Q: What does HSE06 on r2SCAN geometries give for an O atom (bonded to 2 In and 2 Zn at 2.04 to 2.21 Å) in amorphous InGaZnO$_{4}$ with a low mass density of 5.53 g cm⁻³ (pristine, quenched model 2) (remark: such values missed their lab check; a learned potential made the glass)?
A: The quadrupole coupling C_Q of ¹⁷O is 0.99 MHz.

Q: What does CCSD(T)//ωB97X-D3(BJ) give for gaseous GeMe3(OH) (name: hydroxytrimethylgermane) (remark: not checked against measurements)?
A: The vertical ionization energy is 10.08 eV and the adiabatic ionization energy is 9.26 eV.

Q: What does transition-state theory on optB88-vdW//r2SCAN+rVV10 (no better than guessing on published processes) give for the initial uptake of Mo(CO)6 after the inhibitor butylphosphonic acid (100 Pa; a layer with a one-molecule gap in each cell wherever it stays) on bare Mo(110) versus amorphous SiO2 with 4.1 OH per nm² (precursor at 10 Pa) (remark: r2SCAN+rVV10 missed its lab check on sticking probabilities; first steps on ideal surfaces, not a film's selectivity; one patch of a glass that a learned potential made; the limits are for a further step that takes 1 s or no time; the slab has a lower form; this approach missed its lab check on selectivity; uptake on Mo(110) may be too low; uptake on SiO2 may be too high)?
A: The lower limit of log10 of the uptake rate on Mo(110) over that on SiO2 (150 °C) is -70.8 and the upper limit of log10 of the uptake rate on Mo(110) over that on SiO2 (150 °C) is -64.7.

Task: estimate the r2SCAN+rVV10 result for a C atom (in C5H5Hf; bonded to H, 2 C and Hf; one of 5 alike) of the adsorbed product of the step O-H* + (O)2Hf(C5H5)(NMe2)* → (O)3Hf(C5H5)* + HNMe2 (earlier: HfCp(NMe2)3 binds at O-H and loses NMe2 as HNMe2, then the grafted group loses NMe2 as HNMe2 to another O-H) on hydroxylated ($\bar{1}$11) surface of monoclinic HfO$_{2}$ with 2.3 terminal and 2.3 bridging OH groups per nm² (adsorbate coverage of 0.76 per nm²) (remark: the product may have lower forms).
Answer: bond length C-H 1.08 Å, shortest bond length C-C 1.41 Å, longest bond length C-C 1.42 Å, bond length C-Hf 2.56 Å and height above the adsorbate-free surface's top heavy atom 2.4 Å

Q: What does B2GP-PLYP-D3(BJ)//ωB97X-D3(BJ) give for gaseous VOBr (name: bromooxovanadium) (remark: the singlet is spin-contaminated, so the true gap is probably about twice this)?
A: The electronic energy of the singlet relative to the triplet is 0.33 eV.

Q: What does PBEsol give for antipolar orthorhombic (Pbca) ZrO$_{2}$ doped with 6.25 cat.% Al, charge-compensated by oxygen vacancies on 1.56% of the O sites (zero stress, one Zr$_{30}$Al$_{2}$O$_{63}$ special quasirandom structure (SQS)) (remark: not checked against measurements)?
A: The energy relative to the polar Pca21 phase is 7.9 meV per formula unit.

Task: estimate the RPBE//rev-vdW-DF2 result for the reaction Zn(C2H5)* + MoOF4* → Zn(C2H5)F* + MoOF3* on Mo(110) (remark: only an estimate, as no saddle converged).
Answer: activation barrier from the separately adsorbed reactants 0.99 eV

Q: What does r2SCAN-D4//ωB97X-D3(BJ) give for the gas-phase ion-pair formation e⁻ + SiCpH2 → SiH2⁺ + Cp⁻ + e⁻ (remark: not checked against measurements)?
A: The thermochemical threshold energy at 0 K is 9.43 eV.

Task: estimate the ωB97X-D3(BJ) result for gaseous BuPO3H2⁻ (doublet, anion of: butylphosphonic acid) (remark: more diffuse functions might bind the anion more; the ion is at best metastable).
Answer: zero-point energy 4.258 eV

Task: estimate the r2SCAN+rVV10 result for host In-O bond close to the interface of an amorphous HfO$_{2}$ film on amorphous In$_{3}$GaZn$_{2}$O$_{8}$ (2.3 Å into the amorphous In3GaZn2O8 from interface 1, total charge 0, reaction: among the atoms of In-O + HF, a step that breaks O-H and forms O-H) (remark: one path at one site in one model; a more direct path may be much lower; not checked against measurements).
Answer: forward barrier 1.51 eV and reverse barrier 1.11 eV

Q: What does HSE06 ΔSCF on r2SCAN geometries give for an In atom (with a share of the trapped electrons; neighbours O at 2.07, 2.11, 2.14 and 2.50 Å; nearest metal Ga at 2.78 Å; 1.57 Å from the defect) at an O vacancy (charge 0; the missing O was bonded to 2 In and 1 Ga; nearest metals In at 1.6 Å, Ga at 1.9 Å, In at 2.0 Å, Ga at 3.2 Å and Ga at 3.2 Å) in amorphous In-Ga-Zn-O (In:Ga:Zn = 1:3:2) (remark: not checked against measurements; a learned potential made the glass)?
A: The core-level In 3d binding-energy shift (relative to its element's mean in the defect-free film) is -0.21 eV.

Q: What does scalar-relativistic ωB97M-V give for an isolated pair of neutral Ga and Ag atoms (lowest electronic state found, relative to the separate atoms) (remark: not checked against measurements)?
A: The interaction energy (1.3 Å apart) is 40.77 eV, the interaction energy (1.4 Å apart) is 25.50 eV, the interaction energy (1.5 Å apart) is 15.71 eV, the interaction energy (1.6 Å apart) is 9.422 eV, the interaction energy (1.8 Å apart) is 2.705 eV and the interaction energy (2 Å apart) is -0.140 eV.